Calculations on MgNiGa (I4mm) with r²SCAN yield a DOS within ~0.2 eV of EF of 0.360 states/eV per atom, a Fermi velocity averaged over the Fermi surface of 6.137 10⁵ m/s, a GH of 48.63 GPa, a modulus of elasticity (Hill average) of 123.6 GPa, an elastic stiffness coefficient c11 of 134.5 GPa and an elastic stiffness coefficient c12 of 92.11 GPa. As measured, Ti3Ir (A15, Pm-3n) has a band gap of 0 eV (a metal, no gap). Calculations on tetragonal Ti₃Ir (P4/mmm, #123) with HSE yield a computed band-gap energy of 0.0 eV. With GGA-PBEsol, we obtain for tetragonal FeIr₂Zn (P4/mmm, #123) (remark: not the ground state) a lowest Γ-point phonon frequency excluding acoustic modes (imaginary reported as negative) of 95.79 cm⁻¹. Calculations on tetragonal ZrTe₃ (P4/mmm, #123) with revTPSS yield a ΔEf of -0.1 eV atom⁻¹. With EV93, we obtain for tetragonal RbCdCl₂Br (P4/mmm, #123) (uniaxially strained by +2% along [001], zero transverse strain) a me* of 0.26 m_e. Calculations on monoclinic MnFe₃B₄ (C2/c, #15) with HSE yield a net magnetic moment μ of 1.2 μ_B/atom. With rev-vdW-DF2, we obtain for PdNb2Se6 (C2/m) (-0.75% biaxial strain in the (100) plane) a DOS within ~0.2 eV of EF of 0.535 states/eV per atom, an energy relative to the unstrained structure of 0.600 meV atom⁻¹ and an average in-plane stress (tensile positive) of -0.537 GPa. With AM05, we obtain for rhombohedral AuSbO₂ (R-3m, #166) a lowest Γ-point phonon frequency excluding acoustic modes (imaginary reported as negative) of 20.92 cm⁻¹.